Calculated properties

formula; symmetry; case; functional; remark; result
BaGe3; P63/mmc; r2SCAN structure; PBEsol; -; "ρ₀λ product along a (constant mean free path approximation) 41.9 ×10⁻¹⁶ Ω m²; ρλ along the c axis at constant λ 8.06 ×10⁻¹⁶ Ω m²; constant-mean-free-path ρλ (harmonic mean over the three principal axes) 17.5 ×10⁻¹⁶ Ω m²"
amorphous Ga-Zn oxide (Ga:Zn = 2:1); -; "Ga atom (with a share of the trapped electrons; neighbours O at 1.84, 1.88 and 2.00 Å; nearest metal Zn at 2.49 Å; 2.49 Å from the defect) at interstitial H (charge -1; as a hydroxyl; nearest metals Ga at 2.5 Å, Ga at 2.5 Å, Zn at 2.6 Å, Zn at 2.7 Å and Ga at 3.1 Å)"; r²SCAN; "not checked against measurements; a learned potential made the glass; metals trap two of the electrons, and in HSE06 such forms are almost never as stable as charge +1; includes a lasting rearrangement of the glass; without the cell's charged background, about 0.2 eV higher per unit of positive charge; with the core hole its sign may differ"; "initial-state ΔBE(Ga 1s) vs. the Ga mean in the defect-free film 0.16 eV; ΔEB(Ga 1s, initial state) with respect to the same site in the defect-free cell 0.34 eV"